Relaxed structures from a DFT study of interstitial Pd in Al4Sb3As (P-43m)

They can include metastable forms and reference structures, such as a clean host or a free molecule. Learned potentials proposed many of the starting structures, and made any amorphous part.

A periodic cell (Al24As6PdSb18), relaxed in r2SCAN+rVV10 with forces of up to 0.13 eV/Å left:
49
Lattice="-6.0351 -6.0351 6.0351 -6.0351 6.0351 6.0351 -6.0351 0 -12.0703" pbc="T T T"
Al -7.474 1.439 -7.493
Sb -9.043 -2.955 -6.044
As -6.031 0.009 -6.032
Sb -9.013 3.001 -6.009
Al -10.653 -4.597 -4.598
Al -13.507 -1.452 -4.588
Al -7.462 -1.432 -4.574
Al -10.607 1.428 -4.601
Al -4.574 1.445 -4.6
Sb -12.025 3.057 -3.065
Sb -12.059 -3.019 -3.018
Sb -6.024 -3.007 -3.012
Sb -15.063 0.028 -3.032
Sb -9.041 0.004 -3.006
Sb -3.024 -0.01 -3.031
Al -10.607 -1.46 -1.451
Al -13.462 1.511 -1.51
Al -4.59 -1.429 -1.433
Al -7.479 1.451 -1.426
Al -10.624 4.578 -1.418
Al -16.586 -1.355 -1.349
Sb -9.038 -3.008 0.01
As -12.021 0.011 -0.003
As -6.03 0.018 0.021
As -0.067 0.026 0.006
Sb -9.03 3.03 0.023
Pd -14.689 0.333 0.347
Al -1.48 -1.442 1.44
Al -13.451 -1.509 1.509
Al -7.476 -1.433 1.455
Al -10.606 1.46 1.459
Al -4.595 1.477 1.473
Al -7.447 4.586 1.472
Sb -6.048 -3.026 3.013
Sb -9.028 0.024 3.032
Sb -3.031 0.001 3.022
Sb -12.007 -3.039 3.069
Sb -15.079 -0.008 3.078
Sb -5.968 3.082 3.081
Al -7.518 -4.577 4.574
Al -10.592 -1.414 4.614
Al -4.62 -1.442 4.575
Al -13.497 1.467 4.597
Al -7.455 1.486 4.59
Sb -9.054 -3.011 6.049
As -12.069 0.007 6.041
As -6.043 0.005 6.035
Sb -9.066 3.016 6.033
Al -10.63 1.449 7.478

A periodic cell (Al24As6PdSb18), relaxed in r2SCAN+rVV10:
49
Lattice="-6.0351 -6.0351 6.0351 -6.0351 6.0351 6.0351 -6.0351 0 -12.0703" pbc="T T T"
Al -7.478 -1.444 -10.618
Al -7.49 1.425 -7.465
Sb -9.05 -3.021 -6.057
As -12.062 -6.023 -6.017
As -6.049 -0.019 -6.018
Sb -9.057 3.016 -6.044
Al -10.61 -4.574 -4.563
Al -7.495 -1.47 -4.565
Al -4.596 1.427 -4.583
Al -10.637 1.46 -4.597
Sb -12.109 -3.021 -3.013
Pd -9.046 -3.026 -3.015
Sb -9.049 0.034 -3.018
Sb -3.004 0.002 -3.014
Sb -12.078 3.015 -3.011
Al -10.606 -1.468 -1.466
Al -16.663 -1.439 -1.439
Al -4.568 -1.438 -1.434
Al -13.507 1.426 -1.448
Al -7.465 1.46 -1.433
Al -10.634 4.574 -1.425
Sb -9.052 -3.023 0.027
As -12.056 -0.02 -0.013
As -6.025 0.004 0.003
Sb -9.047 3.015 0.012
Al -13.503 -1.463 1.429
Al -7.467 -1.44 1.447
Al -10.612 1.424 1.433
Al -7.475 4.595 1.443
Al -4.586 1.455 1.452
Sb -12.06 -3.019 3.017
Sb -6.033 -3.019 3.02
Sb -15.086 -0.044 3.019
Sb -9.043 -0.004 3.018
Sb -3.025 -0.004 3.018
Sb -12.029 3.014 3.017
Sb -6.035 3.026 3.019
Al -7.473 -4.586 4.597
Al -10.622 -1.442 4.587
Al -4.6 -1.438 4.593
Al -13.525 1.459 4.569
Al -7.482 1.456 4.587
Sb -9.059 -3.019 6.029
As -12.076 0.011 6.022
As -6.045 0.005 6.038
Sb -9.045 3.018 6.046
Al -7.499 -1.44 7.473
Al -10.629 1.45 7.477
Sb -9.063 0.002 9.051

A periodic cell (Al24As6PdSb18, charge -1, atomic moments summing to 0.3 μB), relaxed in r2SCAN+rVV10:
49
Lattice="-6.0351 -6.0351 6.0351 -6.0351 6.0351 6.0351 -6.0351 0 -12.0703" pbc="T T T"
Sb -9.047 -0.002 -9.047
Al -7.467 1.445 -7.473
Sb -9.06 -3.01 -6.059
Sb -9.051 3.016 -6.052
As -6.048 -0.004 -6.018
As -12.054 6.023 -6.022
Al -10.598 -4.574 -4.564
Al -7.503 -1.474 -4.562
Al -4.593 1.448 -4.597
Al -10.632 1.475 -4.593
Sb -12.091 -3.013 -3.027
Pd -9.048 -3.031 -3.014
Sb -9.052 0.044 -3.015
Sb -3.01 0.005 -3.022
Sb -12.085 3.023 -3.013
Al -10.601 -1.472 -1.465
Al -4.569 -1.431 -1.434
Al -13.51 1.448 -1.435
Al -7.469 1.475 -1.44
Al -10.637 4.57 -1.421
Sb -9.042 -3.013 0.026
As -12.06 -0.001 -0.01
As -6.022 0.011 -0.001
Sb -9.05 3.015 0.018
Al -13.5 -1.466 1.427
Al -1.456 -1.448 1.437
Al -10.632 1.442 1.44
Al -7.458 -1.432 1.455
Al -4.582 1.44 1.455
Al -7.47 4.587 1.454
Sb -12.05 -3.011 3.017
Sb -6.036 -3.033 3.02
Sb -15.087 -0.055 3.02
Sb -9.053 -0.003 3.013
Sb -12.043 3.02 3.028
Sb -6.037 3.009 3.022
Al -7.468 -4.618 4.601
Al -10.607 -1.448 4.603
Al -4.609 -1.43 4.582
Al -7.49 1.442 4.59
Al -13.536 1.46 4.568
Al -4.597 4.587 4.585
Sb -9.047 -3.033 6.033
As -12.082 -0.014 6.024
As -6.046 0.011 6.038
Sb -9.062 3.006 6.047
Al -7.499 -1.433 7.471
Al -10.637 1.418 7.475
Sb -9.058 0.004 9.057

A periodic cell (Al48As12PdSb36, charge +2, atomic moments summing to 1.2 μB), relaxed in r2SCAN+rVV10:
97
Lattice="6.0351 12.0703 6.0351 6.0351 6.0351 -12.0703 -6.0351 12.0703 -6.0351" pbc="T T T"
Sb 0.007 15.097 -15.084
Al 1.422 16.668 -13.49
As -0.002 12.069 -12.069
Sb 3.014 15.1 -12.072
Sb 3.019 21.127 -12.057
As -0.019 18.088 -12.046
Al 4.579 10.641 -10.651
Al 1.445 13.513 -10.63
Al -1.466 16.632 -10.616
Al 4.59 16.645 -10.613
Al 1.429 19.524 -10.619
Al 4.623 22.715 -10.612
Sb 6.024 9.049 -9.058
Sb 3.017 12.066 -9.059
Sb 3.026 18.109 -9.052
Sb 0.009 21.127 -9.055
Sb 3.022 24.136 -9.055
Sb -0.003 15.081 -9.046
Sb 6.04 15.071 -9.046
Sb 6.036 21.117 -9.046
Al 4.583 7.449 -7.459
Al 1.455 10.596 -7.503
Al -1.424 13.485 -7.489
Al 4.571 13.513 -7.482
Al 1.455 16.649 -7.493
Al 7.482 16.652 -7.481
Al 4.591 19.552 -7.473
Al 1.456 22.692 -7.479
Al 7.483 22.697 -7.479
Al 4.597 25.587 -7.485
Al 7.448 10.639 -7.45
As 0.024 12.052 -6.056
As 0.017 18.113 -6.055
Sb 3.026 9.046 -6.039
Sb -3.013 9.063 -6.03
As 6.018 12.08 -6.02
Sb -3.024 15.083 -6.047
Sb 3.016 15.093 -6.027
Sb 9.05 15.069 -6.043
As 6.037 18.097 -6.035
Sb 3.021 21.123 -6.03
Sb 9.048 21.116 -6.035
Al 1.44 7.478 -4.593
Al -1.419 10.633 -4.613
Al 4.581 10.614 -4.583
Al -4.627 13.485 -4.627
Al 1.453 13.487 -4.609
Al 7.486 13.519 -4.579
Al 10.615 16.644 -4.588
Al -1.415 16.674 -4.625
Al 4.593 16.657 -4.58
Al 7.476 19.549 -4.589
Al 1.456 19.554 -4.587
Al 4.59 22.696 -4.587
Sb 3.011 6.03 -3.02
Sb 0 9.064 -3.023
Sb -3.018 12.078 -3.019
Sb 3.021 12.072 -3.011
Pd -3.005 15.091 -3.009
Sb 0.015 15.092 -3.021
Sb 6.041 15.088 -3.015
Sb -3.021 18.09 -3.022
Sb 3.016 18.101 -3.016
Sb 9.056 18.104 -3.025
Sb -0.009 21.103 -3.021
Sb 6.027 21.112 -3.024
Sb 3.008 24.141 -3.015
Al 1.419 4.606 -1.458
Al -1.467 7.499 -1.468
Al 4.59 7.476 -1.466
Al 1.447 22.679 -1.457
Al 1.46 10.608 -1.448
Al -1.406 13.491 -1.411
Al 4.597 13.518 -1.446
Al 1.459 16.68 -1.416
Al 7.483 16.661 -1.446
Al -1.422 19.542 -1.422
Al 4.585 19.553 -1.441
As -0.026 6.047 -0.026
Sb 3.027 9.035 0.003
As 0.023 12.053 0.02
As 6.035 12.062 -0.001
Sb 3.025 15.084 0
Sb 9.048 15.077 -0.01
As 0.023 18.119 0.022
As 6.035 18.105 -0.004
Al 1.419 7.471 1.417
Al 4.591 10.617 1.445
Al 7.482 13.515 1.437
Al 4.593 16.662 1.447
Al 1.463 13.523 1.461
Al 1.466 19.571 1.465
Sb 3.018 12.054 3.017
Sb 6.036 15.08 3.012
Sb 3.018 18.099 3.017
Al 4.576 13.52 4.576
As 6.013 12.047 6.013

A periodic cell (Al48As12PdSb36), relaxed in r2SCAN+rVV10:
97
Lattice="6.0351 12.0703 6.0351 6.0351 6.0351 -12.0703 -6.0351 12.0703 -6.0351" pbc="T T T"
Sb 3.002 18.027 -14.927
Al 4.576 13.526 -13.522
Al 1.36 16.587 -13.473
Al 4.599 19.54 -13.477
As 6.036 6.04 -12.059
Sb 3.027 9.048 -12.065
As 0.01 12.069 -12.071
As 6.017 12.085 -12.07
Sb -3.016 15.085 -12.069
Sb 3.017 15.084 -12.062
As -0.02 18.101 -12.051
Sb 3.021 21.124 -12.057
As 6.06 18.101 -12.044
Al 4.608 10.607 -10.621
Al 1.464 13.504 -10.617
Al -1.458 16.651 -10.607
Al 4.592 16.655 -10.619
Al 1.453 19.543 -10.621
Al 4.588 22.691 -10.615
Sb 3.027 6.037 -9.056
Sb 6.073 9.037 -9.063
Sb 3.036 12.055 -9.059
Sb 0.034 15.103 -9.061
Sb 6.031 15.071 -9.059
Sb 3.03 18.107 -9.051
Sb 6.011 27.127 -9.074
Sb 9.059 12.084 -9.04
Sb 6.045 21.127 -9.048
Sb 3.011 24.13 -9.047
Al 4.606 7.482 -7.493
Al 1.47 10.565 -7.535
Al 7.496 10.618 -7.481
Al -1.434 13.544 -7.534
Al 4.591 13.507 -7.479
Al 7.479 16.644 -7.491
Al 1.465 16.667 -7.472
Al 10.62 19.541 -7.477
Al 4.598 19.554 -7.482
Al 1.437 22.677 -7.49
Al 7.493 22.688 -7.477
Al 4.579 25.574 -7.478
As 0.114 12.041 -6.06
Sb -3.037 15.24 -6.105
Sb 3.033 9.042 -6.043
As 6.046 12.065 -6.034
Sb 3.036 15.092 -6.034
Sb 9.05 15.085 -6.039
As 0.023 18.123 -6.032
As 6.045 18.098 -6.042
Sb 3.02 21.123 -6.044
Pd -2.185 12.845 -5.247
Al 1.46 7.48 -4.6
Al -1.429 10.565 -4.558
Al 4.593 10.62 -4.593
Al -4.546 13.506 -4.592
Al 1.484 13.51 -4.587
Al 7.487 13.516 -4.584
Al -1.441 16.695 -4.593
Al 4.6 16.658 -4.588
Al 10.618 16.658 -4.597
Al 7.489 19.544 -4.596
Al 1.461 19.565 -4.579
Al 4.588 22.692 -4.602
Sb -0.034 15.053 -3.051
Sb 3.016 6.041 -3.017
Sb 0.034 9.037 -3
Sb 6.026 9.036 -3.027
Sb 3.037 12.062 -3.008
Sb 6.043 15.088 -3.014
Sb 3.011 18.087 -3.02
Sb 0.027 21.135 -2.999
Sb 6.018 21.099 -3.037
Sb 3.023 24.138 -3.034
Al 1.36 4.628 -1.515
Al 1.418 16.631 -1.477
Al 7.493 16.658 -1.45
Al 4.581 19.531 -1.451
Al 4.589 7.48 -1.44
Al 1.463 10.626 -1.434
Al 4.596 13.516 -1.445
Al -1.436 19.562 -1.444
Al 1.473 22.709 -1.422
Sb 3.03 9.054 0.009
As 6.037 12.06 -0.004
Sb 3.006 15.088 -0.019
As -0.003 18.087 -0.008
As 6.041 18.098 -0.002
Sb 3.026 21.099 0.005
Al 1.456 7.479 1.444
Al 7.487 13.505 1.435
Al 4.574 16.655 1.429
Al 1.448 19.53 1.434
Al 4.604 10.616 1.459
Al 1.464 13.521 1.461
Sb 3.022 12.058 3.021
Sb 6.008 15.065 2.987
Sb 3.018 18.1 3.014

A periodic cell (Al48As12PdSb36, charge +1, atomic moments summing to 0.6 μB), relaxed in r2SCAN+rVV10:
97
Lattice="6.0351 12.0703 6.0351 6.0351 6.0351 -12.0703 -6.0351 12.0703 -6.0351" pbc="T T T"
Al 1.385 19.551 -16.648
Sb 0.002 15.097 -15.088
Sb 3.014 18.118 -15.084
Al 4.561 13.53 -13.524
Al 1.421 16.67 -13.497
As 6.004 12.079 -12.072
Sb 3.003 15.1 -12.064
As -0.033 18.097 -12.064
Sb 3.02 21.118 -12.103
Al 4.535 10.642 -10.65
Al 1.423 13.527 -10.621
Al -1.475 16.644 -10.613
Al 4.595 16.649 -10.623
Al 1.434 19.527 -10.644
Al 4.605 22.713 -10.644
Sb 5.939 9.05 -9.058
Sb 3.002 12.088 -9.055
Sb 6.054 15.079 -9.059
Sb 3.027 18.108 -9.066
Sb 0.022 21.118 -9.064
Sb 6.019 21.119 -9.069
Sb 3.021 24.135 -9.065
Sb 9.047 24.134 -9.051
Sb -3.025 12.07 -9.039
Sb -0.02 15.091 -9.036
Al 4.537 7.457 -7.468
Al 1.454 10.613 -7.493
Al 7.425 10.615 -7.501
Al -1.437 13.494 -7.463
Al 4.594 13.519 -7.496
Al 1.456 16.657 -7.493
Al 7.489 16.657 -7.486
Al 4.584 19.555 -7.482
Al 10.613 19.555 -7.486
Al 1.459 22.689 -7.483
Al 7.461 22.696 -7.493
Al 4.587 25.588 -7.489
Sb 9.027 21.118 -6.054
As -0.002 6.035 -6.028
Sb 3.004 9.049 -6.019
Sb -3.015 9.063 -6.031
As 0.025 12.067 -6.034
As 6.029 12.071 -6.034
Sb -3.021 15.086 -6.007
Sb 3.036 15.096 -6.049
Sb 9.052 15.076 -6.044
As 0.019 18.11 -6.041
As 6.035 18.101 -6.044
As 12.053 18.095 -6.04
Sb 3.022 21.126 -6.03
As 6.025 24.143 -6.035
Al 1.43 7.483 -4.573
Al -1.432 10.637 -4.605
Al 4.594 10.609 -4.587
Al 1.497 13.497 -4.607
Al 7.485 13.516 -4.588
Al 10.612 16.648 -4.587
Al -1.384 16.653 -4.579
Al 4.598 16.659 -4.587
Al 7.473 19.549 -4.592
Al 1.459 19.556 -4.58
Al 4.585 22.699 -4.579
Sb 0.013 3.012 -3.003
Sb 3.009 6.034 -3.002
Sb -0.016 9.066 -3.009
Sb 3.037 12.057 -3.01
Pd -3.003 15.079 -3.024
Sb 0.096 15.087 -3.014
Sb 6.032 15.08 -3.021
Sb -3.014 18.088 -3.02
Sb 3.038 18.117 -3.018
Sb 9.031 18.087 -3.027
Sb -0.006 21.113 -3.019
Sb 6.035 21.124 -3.022
Al 4.599 7.481 -1.456
Al -1.383 13.514 -1.459
Al 1.424 4.608 -1.427
Al 1.458 10.613 -1.448
Al 4.599 13.512 -1.442
Al 1.5 16.679 -1.422
Al 7.469 16.651 -1.445
Al -1.428 19.54 -1.432
Al 4.597 19.563 -1.44
Al 1.441 22.686 -1.444
Sb 3.03 9.042 0
As 0.017 12.06 0.007
As 6.044 12.061 0.002
Sb 3.042 15.081 0.017
Sb 9.044 15.08 -0.009
As 0.028 18.112 0.002
Al 1.438 7.469 1.423
Al 4.591 10.62 1.448
Al 1.457 13.52 1.453
Al 7.486 13.514 1.45
Al 4.601 16.66 1.464
Al 1.461 19.566 1.46
Sb 3.021 12.065 3.014

A periodic cell (Al48As12PdSb36), relaxed in r2SCAN+rVV10:
97
Lattice="6.0351 12.0703 6.0351 6.0351 6.0351 -12.0703 -6.0351 12.0703 -6.0351" pbc="T T T"
Al 1.427 19.572 -16.662
Sb 0.001 15.08 -15.08
Sb 2.999 18.12 -15.099
Al 1.422 16.688 -13.532
Al 4.575 19.557 -13.526
Al 4.576 25.593 -13.522
Pd 2.478 12.572 -12.57
As 6.03 6.032 -12.064
As -0.019 18.132 -12.085
Sb 2.993 21.124 -12.091
Sb 3.009 15.2 -12.047
Al 4.549 10.67 -10.663
Al 1.405 13.577 -10.561
Al -1.465 16.681 -10.646
Al 4.631 16.678 -10.59
Al 1.434 19.563 -10.63
Al 4.556 22.707 -10.649
Sb 5.996 9.072 -9.077
Sb 3.005 18.106 -9.056
Sb 9.045 18.109 -9.058
Sb 5.983 21.103 -9.091
Sb 3.005 24.144 -9.056
Sb 0.007 9.039 -9.038
Sb 3 12.093 -9.035
Sb 9.046 12.077 -9.048
Sb -0.052 15.122 -9.031
Sb 6.049 15.075 -9.04
Al 4.566 7.505 -7.497
Al 1.443 10.628 -7.478
Al 7.457 10.628 -7.505
Al -1.463 13.513 -7.474
Al 4.585 13.521 -7.474
Al 1.432 16.672 -7.479
Al 7.48 16.666 -7.477
Al 10.62 19.542 -7.482
Al 4.565 19.553 -7.477
Al 7.437 22.63 -7.534
Al 1.439 22.696 -7.487
Al 4.561 25.602 -7.491
Sb 9.042 21.108 -6.055
Sb 3.002 9.053 -6.031
As -0.006 12.069 -6.034
As 6.035 12.073 -6.034
Sb -3.022 15.085 -6.034
Sb 3.007 15.093 -6.039
Sb 9.053 15.093 -6.032
As -0.011 18.115 -6.029
As 6.025 18.11 -6.034
Sb 3.011 21.132 -6.026
As 5.955 24.141 -6.032
Al 1.429 7.492 -4.587
Al -1.471 10.632 -4.595
Al 4.578 10.628 -4.599
Al 1.439 13.523 -4.591
Al 7.479 13.524 -4.593
Al -1.463 16.668 -4.589
Al 4.58 16.66 -4.588
Al 10.623 16.658 -4.581
Al 1.435 19.564 -4.584
Al 7.48 19.552 -4.588
Al 4.582 22.674 -4.554
Sb 0.012 3.008 -2.995
Sb 3.012 6.045 -3.029
Sb -0.03 9.058 -3.024
Sb 6.023 9.057 -3.02
Sb 3.008 12.064 -3.025
Sb -0.011 15.091 -3.023
Sb 6.034 15.088 -3.019
Sb 3.011 18.11 -3.02
Sb 9.05 18.102 -3.021
Sb -0.007 21.13 -3.01
Sb 3.009 24.142 -3.017
Al 1.466 4.595 -1.451
Al 4.578 7.488 -1.451
Al 1.433 10.62 -1.456
Al 4.581 13.515 -1.461
Al 1.439 16.663 -1.456
Al 7.48 16.666 -1.458
Al -1.442 7.481 -1.447
Al 4.579 19.553 -1.445
Al 1.44 22.706 -1.448
As 0.025 6.041 -0.011
Sb 3.018 9.063 -0.002
As 0.003 12.082 -0.007
As 6.034 12.078 -0.004
Sb 3.025 15.097 -0.011
Sb 9.036 15.096 -0.004
As -0.013 18.108 -0.013
As 6.038 18.106 -0.01
Sb 3.005 21.127 -0.011
Al 1.458 7.487 1.442
Al 4.588 10.632 1.444
Al 1.452 13.53 1.432
Al 7.48 13.523 1.447
Al 4.636 16.627 1.434
Al 1.425 19.565 1.426
Sb 3.009 18.074 2.91

A periodic cell (Al48As12PdSb36), relaxed in r2SCAN+rVV10:
97
Lattice="6.0351 12.0703 6.0351 6.0351 6.0351 -12.0703 -6.0351 12.0703 -6.0351" pbc="T T T"
As 0.005 18.11 -18.098
Sb 0.001 15.089 -15.08
Sb 3.022 18.111 -15.08
Al 1.451 16.661 -13.522
Al 4.582 19.555 -13.496
Sb 3.023 9.051 -12.066
As 0.013 12.079 -12.054
Sb -3.013 15.09 -12.067
Sb 3.029 15.096 -12.075
As -0.015 18.094 -12.084
As 6.04 18.11 -12.052
Sb 3.012 21.135 -12.06
As 6.04 24.144 -12.06
Al 1.405 19.572 -10.659
Al 4.59 10.618 -10.617
Al 1.466 13.536 -10.603
Al -1.453 16.661 -10.617
Al 4.593 16.665 -10.605
Al 7.485 19.56 -10.607
Al 4.591 22.7 -10.614
Al 7.487 25.593 -10.613
Sb 3.009 18.218 -9.051
Sb 3.018 6.038 -9.05
Sb 0 9.051 -9.044
Sb 6.044 9.056 -9.043
Sb -3.02 12.072 -9.039
Sb 3.028 12.058 -9.039
Sb -0.006 15.096 -9.039
Sb 6.152 15.078 -9.047
Sb 6.05 21.139 -9.038
Sb 3.026 24.144 -9.041
Pd 3.514 15.581 -8.555
Al 4.583 7.491 -7.486
Al 1.45 10.618 -7.479
Al 7.487 10.64 -7.481
Al -1.455 13.524 -7.478
Al 4.598 13.524 -7.468
Al 1.455 16.667 -7.469
Al 7.516 16.682 -7.459
Al 4.608 19.585 -7.46
Al 1.454 22.701 -7.476
Al 7.495 22.709 -7.473
Al 4.596 25.591 -7.471
As 0.005 6.038 -6.028
Sb -3.019 9.055 -6.026
Sb 3.026 9.056 -6.025
As -0.018 12.052 -6.044
As 6.045 12.079 -6.019
Sb -3.011 15.095 -6.023
Sb 9.069 15.09 -6.02
As 0.012 18.113 -6.024
As 6.038 18.108 -6.028
Sb 3.027 21.139 -6.019
Sb 3.017 15.081 -5.914
Al 1.451 7.489 -4.583
Al -1.454 10.62 -4.577
Al 4.583 10.641 -4.577
Al -4.583 13.524 -4.582
Al 1.406 13.479 -4.572
Al 7.492 13.528 -4.574
Al -1.428 16.657 -4.58
Al 4.606 16.684 -4.55
Al 10.631 16.665 -4.578
Al 1.459 19.562 -4.579
Al 7.484 19.56 -4.582
Al 4.594 22.709 -4.573
Sb 0.009 3.02 -3.016
Sb -3.007 6.034 -3.017
Sb 3.024 6.042 -3.011
Sb 0.009 9.058 -3.009
Sb 6.039 9.067 -3.016
Sb 3.008 12.073 -3
Sb 0.005 15.075 -2.999
Sb 6.044 15.089 -3
Sb -3.006 18.106 -3.02
Sb 3.02 18.118 -2.994
Sb 0.002 21.122 -3.01
Al 1.457 4.586 -1.452
Al -1.445 7.488 -1.454
Al 4.604 7.486 -1.449
Al 1.449 10.621 -1.424
Al 4.589 13.521 -1.44
Al 1.45 16.661 -1.438
Al 7.488 16.664 -1.44
Al -1.443 19.555 -1.442
Al 4.59 19.563 -1.434
Al 1.447 22.695 -1.442
As -0.011 6.017 -0.015
Sb 3.032 9.041 0.009
As 6.041 12.075 0.008
Sb 3.019 15.085 0.006
Al 1.461 7.443 1.411
Al 4.591 16.658 1.448
Al 4.594 10.627 1.454
Al 7.49 13.524 1.452
Sb 3.035 12.081 3.026
Al 4.599 13.528 4.591

A periodic cell (Al24As6PdSb18), relaxed in r2SCAN+rVV10 with forces of up to 0.15 eV/Å left:
49
Lattice="-6.0351 -6.0351 6.0351 -6.0351 6.0351 6.0351 -6.0351 0 -12.0703" pbc="T T T"
Al -7.468 -1.41 -10.635
Sb -9.029 0.03 -9.044
Al -10.608 -1.41 -7.482
Al -7.47 1.497 -7.478
Sb -9.053 -3.013 -6.062
As -6.026 0.022 -6.063
As -12.039 0.044 -6.032
Sb -8.989 3.087 -5.995
Al -10.624 -4.577 -4.614
Al -13.477 -1.406 -4.591
Al -7.49 -1.423 -4.646
Al -4.602 1.447 -4.587
Al -10.588 1.496 -4.599
Sb -12.053 -3.003 -3.037
Sb -6.036 -2.914 -3.022
Sb -9.028 0.021 -3.043
Sb -2.999 0.026 -3.025
Sb -12.055 3.052 -3.04
Al -10.61 -1.42 -1.49
Al -13.512 1.482 -1.492
Al -10.606 4.604 -1.458
Al -7.543 -4.498 -1.412
Al -16.614 -1.428 -1.438
Al -4.559 -1.404 -1.435
Al -7.475 1.463 -1.446
As -12.053 0.037 -0.073
Sb -9.096 -2.962 0.033
As -6.021 0.031 0.002
Sb -9.054 3.025 0.001
Al -7.459 -1.431 1.428
Al -10.638 1.451 1.422
Al -7.486 4.583 1.448
Al -13.429 -1.354 1.49
Al -4.58 1.463 1.464
Sb -12.04 -3.008 3.039
Sb -6.015 -2.979 3.017
Sb -15.088 0.048 3.021
Sb -8.978 0.017 3.027
Sb -6.007 3.052 3.025
Pd -11.7 0.404 3.468
Al -7.455 -4.565 4.569
Al -10.554 -1.484 4.642
Al -7.452 1.495 4.604
As -6.023 -6.019 6.009
Sb -9.044 3.047 6.038
Sb -8.997 -3.027 6.077
As -12.081 0.027 6.08
Al -10.614 1.481 7.482
Sb -9.043 0.021 9.031

A periodic cell (Al48As12PdSb36), relaxed in r2SCAN+rVV10 with forces of up to 0.15 eV/Å left:
97
Lattice="6.0351 12.0703 6.0351 6.0351 6.0351 -12.0703 -6.0351 12.0703 -6.0351" pbc="T T T"
Sb 3.018 12.074 -15.077
Sb -0.001 15.094 -15.071
Sb 3.016 18.105 -15.08
Al 1.445 16.666 -13.511
Al 4.586 19.554 -13.517
Al 4.524 25.65 -13.469
As 6.048 6.061 -12.055
Sb 3.021 9.059 -12.06
Sb 3.019 15.091 -12.067
As -0.002 18.112 -12.065
Sb 3.007 21.115 -12.077
As 6.034 24.142 -12.003
Al 4.592 10.634 -10.617
Al 1.447 13.516 -10.628
Al 7.47 13.529 -10.632
Al -1.445 16.668 -10.616
Al 4.593 16.664 -10.625
Al 1.442 19.558 -10.618
Al 7.472 19.555 -10.599
Al 4.563 22.677 -10.619
Al 7.489 25.606 -10.602
Sb 3.022 12.078 -9.051
Sb 0.007 15.082 -9.062
Sb 3.03 18.115 -9.059
Sb 3.018 6.048 -9.041
Sb 0.004 9.058 -9.043
Sb 6.033 9.058 -9.044
Sb -3.013 12.09 -9.029
Sb 9.033 12.105 -9.038
Sb 6.039 15.095 -9.046
Sb 9.057 18.109 -9.042
Sb 6.024 21.129 -9.04
Sb 3.02 24.133 -9.04
Al 4.587 7.494 -7.476
Al 1.453 10.632 -7.485
Al 7.478 10.632 -7.482
Al -1.441 13.541 -7.468
Al 4.589 13.526 -7.484
Al 1.453 16.661 -7.514
Al 7.48 16.673 -7.478
Al 4.579 19.562 -7.468
Al 10.627 19.566 -7.474
Al 1.448 22.695 -7.467
Al 7.483 22.696 -7.478
Al 4.584 25.593 -7.476
As 0.01 18.115 -6.084
Sb 3.021 3.025 -6.026
As 0.007 6.043 -6.027
Sb -3.02 9.054 -6.029
Sb 3.02 9.063 -6.029
As 0.001 12.067 -6.038
As 6.041 12.085 -6.032
Sb -2.978 15.12 -5.993
Sb 3.001 15.084 -6.048
Sb 9.033 15.129 -5.984
As 6.037 18.114 -6.032
Sb 3.019 21.13 -6.008
As 6.031 24.137 -6.034
Al 1.448 7.495 -4.585
Al -1.45 10.631 -4.586
Al 4.591 10.638 -4.59
Al -4.57 13.545 -4.576
Al 1.448 13.51 -4.593
Al 7.481 13.52 -4.566
Al 4.593 16.638 -4.623
Al 10.64 16.688 -4.566
Al 1.432 19.549 -4.602
Al 7.482 19.562 -4.582
Al 4.586 22.708 -4.567
Al -1.389 16.723 -4.542
Sb 0.024 3.024 -2.992
Sb 3.011 6.043 -3.022
Sb -0.001 9.059 -3.015
Sb 6.037 9.067 -3.018
Sb 3.023 12.077 -3.012
Sb 0.028 15.072 -3.002
Sb 6.029 15.098 -3.011
Sb 3.093 18.084 -3.009
Sb -0.023 21.21 -3.009
Pd 0.373 18.492 -2.562
Al 4.584 7.491 -1.473
Al 1.446 10.632 -1.451
Al 1.472 4.596 -1.424
Al -1.449 7.49 -1.449
Al 4.595 13.524 -1.445
Al 1.503 16.598 -1.395
Al 7.485 16.667 -1.441
Al 4.596 19.569 -1.43
Al 1.456 22.715 -1.426
As -0.004 6.041 -0.004
Sb 3.012 9.044 -0.015
As 0.005 12.077 0.003
As 6.039 12.082 0.003
Sb 3.058 15.066 0.061
Al 4.558 10.643 1.412
Al 7.487 13.527 1.456
Al 4.613 16.676 1.478

A periodic cell (Al24As6PdSb18, charge +1, atomic moments summing to 0.6 μB), relaxed in r2SCAN+rVV10 with forces of up to 0.15 eV/Å left:
49
Lattice="-6.0351 -6.0351 6.0351 -6.0351 6.0351 6.0351 -6.0351 0 -12.0703" pbc="T T T"
Al -7.563 1.451 -7.456
Al -10.607 4.587 -7.451
Al -10.62 -1.47 -7.44
Sb -9.087 -3.079 -5.991
As -12.068 -0.019 -6.009
As -6.176 -0.024 -6
Sb -9.087 3.018 -5.967
As -12.071 6.007 -6.014
Al -13.514 -1.474 -4.584
Al -4.662 1.387 -4.605
Al -13.517 4.565 -4.573
Al -10.673 -4.604 -4.529
Al -7.567 -1.487 -4.541
Al -10.648 1.427 -4.54
Sb -2.969 -0.04 -3.065
Sb -12.118 -3.044 -2.975
Sb -15.065 -0.027 -3
Sb -9.091 -0.021 -2.951
Sb -12.095 2.998 -2.976
Sb -6.003 2.988 -2.995
Al -4.574 -1.471 -1.473
Al -10.668 -1.492 -1.411
Al -13.518 1.415 -1.404
Al -7.465 1.436 -1.442
Al -10.713 4.593 -1.382
Sb -9.038 -3.075 0.006
As -12.078 -0.03 0.05
As -6.017 -0.029 -0.021
Sb -9.043 3.019 0.01
Al -7.427 -1.496 1.444
Al -4.568 1.401 1.435
Al -7.349 4.536 1.449
Al -13.506 -1.482 1.508
Al -10.612 1.421 1.465
Sb -5.984 -3.038 3.02
Sb -8.999 -0.026 2.988
Sb -3.031 -0.041 3.031
Sb -12.053 3.017 2.989
Sb -5.964 2.971 3.041
Sb -15.097 -0.023 3.086
Al -7.432 -4.602 4.568
Al -10.539 -1.489 4.566
Al -13.399 1.44 4.592
Al -7.452 1.421 4.588
Sb -9.022 -3.072 6.032
As -11.948 -0.032 6.026
Sb -9.02 3.012 6.011
Pd -14.985 -0.011 6.073
Al -10.558 1.447 7.492
